| Compound | Symmetry | Method | Remark | Result |
|---|---|---|---|---|
| monoclinic Cs2GeOSeS | C2/m, no. 12 | r2SCAN+rVV10 shifted to the HSE06 gap | - | onset of direct absorption at 1 per μm 3.91 eV; computed onset above band gap 0.30 eV; onset of direct absorption at 10 per μm 4.37 eV; direct absorption at 589 nm 0.00 per μm; efficiency of an ideal solar cell 0.5 μm thick by direct absorption 0.1 % |
| rhombohedral MgNi6Al8 intermetallic | R-3, no. 148 | r2SCAN meta-GGA | metallic, and in good metals electrons carry most of the heat | bulk over shear modulus 1.53; longitudinal sound speed 7.27 km/s; transverse sound speed 4.30 km/s; mean sound speed 4.76 km/s; Debye temperature 591 K; minimum lattice thermal conductivity 1.5 W/(m K) |